DFT results

When the (121) surface plane of Ag<sub>2</sub>BeSiSe<sub>4</sub> [I-4, tetragonal] is calculated with r2SCAN, the surface energy γ is 0.41 J m⁻². We ran a test of r²SCAN's magnetic order (no splitting calculated) on Sr<sub>3</sub>Fe<sub>2</sub>O<sub>5</sub> [Immm, orthorhombic] (remark: not an altermagnet) and found that its HSE06-calculated average altermagnetic (AM) splitting of opposite-spin bands is 0.000 eV. When the (210) surface plane of Cs<sub>3</sub>SiF<sub>7</sub> [P4/mbm, tetragonal] is calculated with r2SCAN, the surface energy γ is 0.24 J m⁻². We ran r2SCAN on BaSr<sub>2</sub>Sb<sub>2</sub>O<sub>8</sub> [R-3m, rhombohedral] and found that its formation energy is -2.32 eV/atom. We ran r2SCAN on FeCuAl [P4/nmm, tetragonal] and found that its largest atomic magnetic moment is 2.48 μB, its volume magnetization μ<sub>0M</sub> is 0.73 T, its magnitude of the spin polarisation P at the Fermi energy is 33 % and its magnetic energy difference ΔE = E<sub>other</sub> − E<sub>FM</sub> (lowest-energy other order) is 9 meV per magnetic atom. We ran r2SCAN on CaAg<sub>2</sub>Ge<sub>2</sub> [I4/mmm, tetragonal] and found that its formation energy is -0.32 eV/atom. We ran r2SCAN on the (10-13) surface plane of GdZnIn [P6<sub>3</sub>/mmc, hexagonal] and found that its WF is 3.48 eV. We ran r2SCAN on the (101) surface plane of Ta<sub>3</sub>Nb<sub>2</sub>B<sub>6</sub> [Cmmm, orthorhombic] and found that its surface energy γ is 3.08 J m⁻². When GeV<sub>4</sub>Se<sub>4</sub>S<sub>4</sub> [F-43m, cubic] is calculated with r2SCAN (remark: not an altermagnet), the maximum spin polarization of the current over all directions is 0.00 %, the max. AM spin splitting is 0.00 eV and the avg. altermagnetic splitting ΔE<sub>avg</sub> is 0.000 eV. We ran HSE06 on CuCdVO<sub>4</sub> [Cmcm, orthorhombic] and found that its calculated bandgap energy is 2.34 eV. We ran r2SCAN on Fe2Co3Al [Cmmm] and found that its total magnetic moment per atom is 1.67 Bohr magnetons per atom. We ran r²SCAN+rVV10 on SiS [Pnma] and found that its modulus of rigidity is 30 GPa and its elastic modulus (E) is 67 GPa. We ran r2SCAN on Zn3MnS4 [P3m1] and found that its formation energy is -1.01 eV/atom. We ran r²SCANh on Sr<sub>2</sub>FeAlO<sub>6</sub> [Fm-3m, cubic] and found that its formation energy is -2.58 eV/atom. When the (10-10) surface plane of Sc<sub>3</sub>Co<sub>8</sub>Sn [P3m1, trigonal] is calculated with r2SCAN, the surface energy γ is 1.79 J m⁻². When scheelite-type dysprosium niobate is calculated with r2SCAN, the ρ is 7.18 g cm⁻³ and the decomposition energy (negative if stable) is -115 meV per atom. When cubic perovskite strontium chromite [Pm-3m, cubic] (j: 0.53, double counting: following, bands: r2scan, kelvin: 600) is calculated with r²SCAN+DMFT at 600 K with J = 0.53 eV, the relative DMFT spectral weight of the magnetic ions at the poorer gap edge (taken as 0 for no gap or a gap set by a wide band) is 0.00 %. We ran r2SCAN on the (20-21) surface of TiGa6 [P63/mmc] and found that its surface energy γ is 0.87 J m⁻². When Sc4SiS2 [Cmc21] is calculated with r2SCAN, the atomic volume is 19.4 Å^3/atom. When LaMnAsO (P4/nmm) is measured, the ordered moment is 3.34 μB (ZrCuSiAs type, for Mn, G-type antiferromagnetic, approximate value). We ran r2SCAN on ZrCuSiAs-type LaMnAsO [P4/nmm, tetragonal] and found that its largest atomic magnetic moment is 3.91 μB, its volume magnetization μ<sub>0M</sub> is 0.00 T and its magnetic energy difference ΔE = E<sub>other</sub> − E<sub>FM</sub> (lowest-energy other order) is -475 meV per magnetic atom. We ran r2SCAN on Ba<sub>3</sub>Ti<sub>2</sub>O<sub>7</sub> [I4/mmm, tetragonal] and found that its formation energy is -3.34 eV/atom. We ran r2SCAN on Mg2AlCr3S8 [R-3m] and found that its bulk elastic modulus is 88 GPa. When Zn2GeSiP4 [I-4] is calculated with r²SCAN+rVV10, the formation energy is -0.34 eV/atom. We ran r²SCAN+rVV10 on SrPd [Cmcm, orthorhombic] and found that its modulus of rigidity is 21 GPa and its elastic modulus (E) is 55 GPa.